Calculated properties

Calculations on SiH3(ads) on Si-terminated t-MoSi2(112) (I precoverage = 6.5 nm⁻²) (1.24 nm² of surface per periodic cell) with rev-vdW-DF2 (remark: the surface itself rearranges; the layer has a lower arrangement that the search missed) yield a shortest Si(adsorbate)–Si(surface) bond length of 2.54 angstrom, a minimum bond length from adsorbed-species silicon to surface molybdenum of 2.58 angstrom, a minimum bond length from adsorbed-species hydrogen to surface silicon of 1.71 angstrom and a longest Si–H bond in the adsorbed species of 1.64 angstrom.
Calculations on SiH2CH3(ads) on Si-terminated t-WSi2(112) (O precoverage = 12.9 nm⁻²) (1.24 nm² of surface per periodic cell) with rev-vdW-DF2 (remark: the surface itself rearranges; may include a further rebuilding of the surface) yield a shortest Si(adsorbate)–Si(surface) bond length of 2.41 angstrom, a d_C–H of the adsorbed species of 1.10 angstrom, a d_C–Si of the adsorbed species of 1.87 angstrom and a longest Si–H bond in the adsorbed species of 1.58 angstrom.